WC predicts that the neutral point defect Vac_Y (next to 5 Bi and 1 Se) in Bi₄Y₅Se (space group No. 87) (30-atom cell, from the pure elements) (remark: doubtful: it includes the strain energy of another functional's geometry) has an E_form of 3.03 eV.
HSE12 gives the (110) surface of HgGeSe (space group Pmn21) (6.6 Å film) a computed band-gap energy of 0.91 eV.